When PdSi3P4 (I-42m) is calculated with SevenNet-l3i5 (machine-learned potential), the bulk modulus is 86 GPa.
When NbCo2 (P6_3/mmc) (-1.5% uniaxial strain along [0001], other dimensions held) is calculated with PBEsol, the computed band gap is 0.0 eV. Experimentally, unstrained NbCo2 (MgCu2 type, Fd-3m) has a band gap of 0 eV (a metal, no gap).